crystal	symmetry	theory	shear modulus [GPa]	modulus of elasticity in tension [GPa]	lateral contraction ratio ν	crystallographic density D$_{x}$ [g cm⁻³]	hydrostatic bulk modulus [GPa]	universal anisotropy index A^U
tetragonal Y$_{3}$Pt$_{12}$Sn	P4/mmm, tetragonal	DFT (r2SCAN)	71.4	191	0.34	16.7	194	0.32
rhombohedral Sr$_{3}$Rh$_{7}$Si$_{2}$	R-3m, rhombohedral	DFT (r2SCAN)	49.2	129	0.32	7.99	117	0.34
AlSiO3	P-31m	DFT (r2SCAN)	96.9	244	0.26	3.19	164	1.1
tetragonal Zr$_{6}$RuZn	I4/mmm, tetragonal	DFT (r2SCAN)	47.4	125	0.32	7.23	113	0.57
cubic AgMg$_{3}$Se$_{4}$	Pm-3m, cubic	DFT (r2SCAN)	40.2	101	0.26	5.02	69.7	0.06
monoclinic Nd$_{2}$O$_{2}$(O$_{2}$)	C2/m, monoclinic	DFT (r2SCAN)	59.5	157	0.32	6.69	141	0.46
hexagonal Cu$_{3}$SeS	P6$_{3}$mc, hexagonal	DFT (r2SCAN)	16.6	46.7	0.41	5.93	84.3	0.23
tetragonal NbFeCo$_{2}$	P4/mmm, tetragonal	DFT (r2SCAN)	94.4	242	0.28	8.42	187	0.20